When Cd$_4$CuPS$_3$ [P3m1] is calculated with DFT-HSE06, the energy of formation is -0.54 eV per atom.
We ran r2SCAN+rVV10 on CrKS$_4$Th [I4mm] and found that its energy of formation is -1.59 eV per atom.